{"compound": "Sr2RuTaO6", "space_group": "C2/m, No. 12", "method": "r2SCAN", "magnetization M [Bohr magnetons per atom]": 0.10}
{"compound": "Fe4NiPt4", "space_group": "I4/mmm, No. 139", "method": "r2SCAN", "magnetization M [Bohr magnetons per atom]": 1.65}
{"compound": "Cs3AcU2Se6", "space_group": "C2/m, No. 12", "method": "r²SCAN+rVV10", "magnetization M [Bohr magnetons per atom]": 0.50}
{"compound": "La8In3Sn", "space_group": "Pmmn", "method": "r2SCAN", "magnetization M [Bohr magnetons per atom]": 0.38}
{"compound": "Rb3Ce2YTe6", "space_group": "C2/m, No. 12", "method": "r²SCAN+rVV10", "magnetization M [Bohr magnetons per atom]": 0.00}
{"compound": "Pb2Cu(OH)4Cl2", "space_group": "P4mm, No. 99", "method": "r²SCAN+U+rVV10", "magnetization M [Bohr magnetons per atom]": 0.00}
{"compound": "La3Pa2UN6", "space_group": "C2/m, No. 12", "method": "r2SCAN", "magnetization M [Bohr magnetons per atom]": 0.00}
{"compound": "L10 Ni2FeGa", "space_group": "I4/mmm", "experiment": "Ni2FeGa (orthorhombic martensite): saturation moment per atom = 0.792 μB (5 K)", "method": "r2SCAN", "magnetization M [Bohr magnetons per atom]": 1.04}
{"compound": "Zr3FeC", "space_group": "Cmcm, No. 63", "method": "r2SCAN", "magnetization M [Bohr magnetons per atom]": 0.00}
{"compound": "Tl3CuZn2F9", "space_group": "C2/m, No. 12", "method": "r2SCAN", "magnetization M [Bohr magnetons per atom]": 0.07}
{"compound": "KNa2NpO4", "space_group": "Fmmm, No. 69", "method": "r²SCAN+U", "magnetization M [Bohr magnetons per atom]": 0.00}
{"compound": "SrIn2NpF8", "space_group": "Pmmm, No. 47", "method": "r2SCAN", "magnetization M [Bohr magnetons per atom]": 0.25}
{"compound": "Sc4Mg3Ag", "space_group": "P4/mmm, No. 123", "method": "r2SCAN", "magnetization M [Bohr magnetons per atom]": 0.00}
{"compound": "La5Ge2P2", "space_group": "Cmce", "method": "r²SCAN+rVV10", "magnetization M [Bohr magnetons per atom]": 0.00}
{"compound": "Cs2KTiBr6", "space_group": "Immm, No. 71", "method": "r²SCAN+U+rVV10", "magnetization M [Bohr magnetons per atom]": 0.10}
{"compound": "TiNb4S8", "space_group": "P63/mmc", "method": "r2SCAN", "magnetization M [Bohr magnetons per atom]": 0.01}